First-principles data

HSbS2 (C2/m), +2.4% biaxial strain in the (010) plane, other dimensions held by r²SCAN+D3(BJ) (remark: without LO-TO splitting) → top zone-centre optical mode 2610 cm-1
CuScSi (P63/mmc, hexagonal), (0001) biaxial strain, ε = -1.6% by DFT-r2SCAN → volume per atom 15.7 Å3/atom